Computed values

Within r2SCAN+rVV10, GeAsSe (space group Pnna) is found to have a compression modulus of 28 GPa.

Within r2SCAN, PaHfO4 (space group P2/c) is found to have a net spin moment of 0.00 Bohr magnetons per atom.